Experiment gives bulk Au3Cu (ordered L1_2, Pm-3m) a band gap of 0 eV (metallic, no gap). We ran DFT (r2SCAN) on the (3 1 1) surface plane of L12 Au3Cu (slab thickness = 4.8 Å) and found that its calculated energy band gap is 0.00 eV.